Simulation summary

Task: estimate the HISS+SOC result for monoclinic ordered BaZn$_{1.5}$Cd$_{0.5}$O$_3$ (space group #5).
Answer: theoretical energy band gap 3.47 eV

Task: estimate the WC result for cubic ZnBe$_3$Te$_4$ (space group #215).
Answer: theoretical energy band gap 1.81 eV

Task: estimate the r²SCAN result for trigonal SnCo$_3$Fe$_2$ (space group #164).
Answer: theoretical energy band gap 0.00 eV

Q: What does TPSSh give for SrZn2O3 (space group Immm)?
A: The theoretical energy band gap is 2.27 eV.

Q: What does HSE give for rhombohedral MoZnF$_6$ (space group #148)?
A: The theoretical energy band gap is 2.30 eV.

Q: What does HSE give for triclinic GaB$_4$As$_3$PSb (space group #1) (-0.8% uniaxial strain along [100])?
A: The theoretical energy band gap is 1.52 eV.

Q: What does LAK give for RbBaBi (space group P63/mmc) (on the lattice of RbBaSb)?
A: The theoretical energy band gap is 0.29 eV.

Q: What does HSE give for tetragonal Rh$_2$YB$_2$C (space group #139)?
A: The theoretical energy band gap is 0.00 eV.